Calculated properties

With vdW-DF2, we obtain for orthorhombic Rb2Li2HfSe4 (space group C222) a CBM effective mass of 0.55 m0.